DFT results

We ran DFT (PBEsol) on cubic zinc monoselenide and found that its compression modulus is 65 GPa. Measurements on it find a bulk modulus of 64.57 GPa.

We ran PET-OMat-S (machine-learned potential) on WZr7N8 [P-3m1] and found that its compression modulus is 236 GPa.